Simulation summary

r2SCAN+SOC run on cubic Hf₄Co₇Ge₆ in Im3̄m, no. 229, Cd replacing Ge (Cd(Ge)), 16.7% Cd finished: density of states within about 0.4 eV of the Fermi energy = 0.512 states/eV per atom
r2SCAN run on tetragonal Ba₂Nb₅O₉ in P4/mmm, no. 123, La replacing Ba (La(Ba)), 1 in 4 finished: density of states within about 0.4 eV of the Fermi energy = 0.233 states/eV per atom
r2SCAN run on monoclinic V₃WRh₈ in C2/m, no. 12 finished: density of states within about 0.4 eV of the Fermi energy = 1.003 states/eV per atom, WRh₂–VRh₂ mixing energy (I4/mmm endmembers as reference) = 0.802 meV/atom
rVV10 run on monoclinic VNi₂Te₃ in P2₁/m, no. 11, neutral Ni-site vacancy (v(Ni)) (8-fold site), 24-atom cell finished: density of states within about 0.4 eV of the Fermi energy = 0.705 states/eV per atom
r2SCAN run on hexagonal MoAl₅ in P6₃22, no. 182, Sn replacing Al (Sn(Al)) (site 2 of 3), 1 in 30 finished: density of states within about 0.4 eV of the Fermi energy = 0.190 states/eV per atom
PBEsol run on orthorhombic Mn₂CoB₂ in Cmmm, no. 65 finished: density of states within about 0.4 eV of the Fermi energy = 0.792 states/eV per atom, spin polarization near the Fermi level = -0.12 %, isotropic shear modulus μ (Hill approximation) = 155.6 GPa, E_VRH = 382.0 GPa, maximum local spin moment = 1.732 Bohr magnetons, Poisson's ratio from the Hill-averaged bulk and shear moduli = 0.228
r2SCAN run on orthorhombic ZrFe₁₂ in Immm, no. 71 finished: density of states within about 0.4 eV of the Fermi energy = 0.579 states/eV per atom, spin polarization near the Fermi level = -40.91 %, maximum local spin moment = 2.883 Bohr magnetons
MS-PBEl run on tetragonal La₂Au₃GaAl₄ in P4̄m2, no. 115, neutral Al on the La site (Al(La)), 30-atom cell finished: density of states within about 0.4 eV of the Fermi energy = 0.425 states/eV per atom
PBEsol run on L12 TiPt₃ in Pm3̄m, no. 221, Mo replacing Pt (Mo(Pt)), 1 in 24 (remark: doubtful) finished: density of states within about 0.4 eV of the Fermi energy = 0.528 states/eV per atom
HSE06 run on Fe3CoPtNi3 in Fmmm finished: density of states within about 0.4 eV of the Fermi energy = 0.245 states/eV per atom, spin polarization near the Fermi level = -27.47 %, maximum local spin moment = 3.376 Bohr magnetons
rMS-RPBEl run on triclinic In₄Al₄S₇I in P1, no. 1, close pair finished: density of states within about 0.4 eV of the Fermi energy = 0.056 states/eV per atom
r2SCAN run on orthorhombic PtCu₃Zn₄ in Pmma, no. 51, neutral C interstitial (Cᵢ), 32-atom cell finished: density of states within about 0.4 eV of the Fermi energy = 0.267 states/eV per atom
HSE06 run on tetragonal TaV₂W₂Si₁₀ in I4/mmm, no. 139, Ge replacing Si (Ge(Si)) (next to 5 Si, 4 V and 1 W), 5% Ge finished: density of states within about 0.4 eV of the Fermi energy = 0.225 states/eV per atom
optB88-vdW run on hexagonal LaNiP in P6₃/mmc, no. 194 finished: density of states within about 0.4 eV of the Fermi energy = 0.592 states/eV per atom
vdW-DF2 run on SrAg3Al2 in P6/mmm, Pd substituting for Ag, 1 in 18 finished: density of states within about 0.4 eV of the Fermi energy = 0.493 states/eV per atom
r2SCAN run on orthorhombic Ir₃CoCu₂Al₆ in Pmm2, no. 25, Au replacing Cu (Au(Cu)) (14-fold site), 1 in 8 finished: density of states within about 0.4 eV of the Fermi energy = 0.308 states/eV per atom, spin polarization near the Fermi level = -9.77 %, cell spin magnetic moment = 3.957 Bohr magnetons, maximum local spin moment = 1.083 Bohr magnetons
LDA run on monoclinic HfTaSb₂ in P2₁, no. 4 finished: density of states within about 0.4 eV of the Fermi energy = 0.491 states/eV per atom
AM05 run on CoNi2InSb in P-6m2 finished: density of states within about 0.4 eV of the Fermi energy = 0.837 states/eV per atom
v2-sregTM run on TiTa2Si2 in P4/mbm, Al substituting for Si, 1 in 12 finished: density of states within about 0.4 eV of the Fermi energy = 0.313 states/eV per atom
PBEsol run on rhombohedral Nb₂Cr₃Co in R3̄m, no. 166, neutral Nb-site vacancy (V(Nb)), 24-atom cell finished: density of states within about 0.4 eV of the Fermi energy = 1.242 states/eV per atom
HSE06 run on rhombohedral Ca₃La₅Se₈ in R3̄m, no. 166, neutral Ca on the Se site (Ca(Se)) (next to 3 Ca and 3 La), 32-atom cell finished: density of states within about 0.4 eV of the Fermi energy = 0.369 states/eV per atom
PBEsol run on SnSi2As4 in P-42m, neutral As vacancy, 28-atom cell finished: density of states within about 0.4 eV of the Fermi energy = 0.230 states/eV per atom
PBEsol run on TiV3In2C2 in P3m1, Zr substituting for Ti, 1 in 4 finished: density of states within about 0.4 eV of the Fermi energy = 0.612 states/eV per atom
r2SCAN+D3(BJ)-ATM+SOC run on tetragonal Sc₃Pd₁₂Sb in P4/mmm, no. 123, neutral Pd-site vacancy (V(Pd)) (site 2 of 5), 32-atom cell finished: density of states within about 0.4 eV of the Fermi energy = 0.442 states/eV per atom